First-principles data

Within hybrid DFT (HSE06), As4 Mg2 Pb1 Sn3 (Pm) is found to have a DOS within ~0.4 eV of E_F of 0.215 states/eV per atom and a mixing enthalpy with respect to R3̄m MgSn₂As₂ and R3̄m MgPb₂As₂ of 4.435 meV/atom. S8 Sn1 Ti2 Zr1 (P2/m) (-0.75% biaxial strain in the (001) plane) was studied in GFN1-xTB (tight binding) (remark: doubtful: it relaxed to a cell whose proportions differ from the given one's by over 8%), where its DOS within ~0.4 eV of E_F equals 0.862 states/eV per atom, its strain energy equals 0.726 meV/atom and its mean in-plane stress (negative in compression) equals -0.964 GPa. Within SCAN, Pd3Al (R-3m) is found to have a DOS within ~0.4 eV of E_F of 0.710 states/eV per atom. Mg1 Mo1 Se4 (P2/c) was studied in SCAN, where its DOS within ~0.4 eV of E_F equals 0.364 states/eV per atom. Ca1 Ge1 Pt1 Si2 (Fmm2) was studied in DFT (r2SCAN), where its DOS within ~0.4 eV of E_F equals 0.271 states/eV per atom. Se7 Ta4 Te1 (P3m1) was studied in DFT (r2SCAN), where its DOS within ~0.4 eV of E_F equals 0.486 states/eV per atom. Within rSCAN, In7 N3 Sb4 (R3) (at 2 GPa) is found to have a DOS within ~0.4 eV of E_F of 0.200 states/eV per atom. NiSe2 (P-3m1) was studied in OFR2, where its DOS within ~0.4 eV of E_F equals 0.467 states/eV per atom. Within rev-vdW-DF2, MnAl2 (P4/mmm) (remark: doubtful: the cell isn't fully relaxed) is found to have a DOS within ~0.4 eV of E_F of 0.680 states/eV per atom, a spin polarization ratio near the Fermi energy of 13.80 % and a largest atomic spin magnetic moment of 1.200 μ_B. As1 La2 Pt2 Sb1 (C2/m) was studied in vdW-DF-cx, where its DOS within ~0.4 eV of E_F equals 0.377 states/eV per atom. Within PBEsol+SOC, VPd3 (Pm-3m) is found to have a DOS within ~0.4 eV of E_F of 1.046 states/eV per atom, a largest atomic spin magnetic moment of 1.323 μ_B and a highest atom-resolved orbital moment m_L in absolute value of 0.028 μ_B. Within rev-vdW-DF2, Sn4SiGe5 (R3m) is found to have a DOS within ~0.4 eV of E_F of 0.102 states/eV per atom and a mixing enthalpy with respect to R3m Sn₂Si₃ and R3m Sn₂Ge₃ of 5.330 meV/atom. Within rev-vdW-DF2, Rh1 Ru3 Sn8 (P422) (+2% biaxial strain in the (100) plane, other dimensions held) is found to have a DOS within ~0.4 eV of E_F of 0.586 states/eV per atom. Nb5 W1 (C2/m) was studied in optPBE-vdW, where its DOS within ~0.4 eV of E_F equals 1.248 states/eV per atom. Within DFT (PBEsol), Fe3 Pd2 (I4/mmm) is found to have a DOS within ~0.4 eV of E_F of 0.910 states/eV per atom, a spin polarization ratio near the Fermi energy of -20.43 %, a highest phonon frequency at q = 0 for the cell used in the calculation of 297.7 cm-1 and a largest atomic spin magnetic moment of 2.838 μ_B. Within optPBE-vdW, Ag1 Ni1 Pt8 (P2/m) is found to have a DOS within ~0.4 eV of E_F of 1.417 states/eV per atom, a spin polarization ratio near the Fermi energy of -11.48 %, a largest atomic spin magnetic moment of 0.746 μ_B and a mixing enthalpy with respect to R3̄m Pt₄Ni and R3̄m Pt₄Ag of 26.79 meV/atom.